[r2SCAN] La2Ni5Ir5 intermetallic (#47): volume = 15.8 Å³ per atom
[r2SCAN+rVV10] rubidium lithium neptunium chloride (Rb2LiNpCl6) (#225): volume = 28.4 Å³ per atom
[r2SCAN+rVV10] Cu2CdI3Br (#8): volume = 30.9 Å³ per atom
[r2SCAN] calcium rhodium iridium carbide (CaRh2IrC) (#123): volume = 14.2 Å³ per atom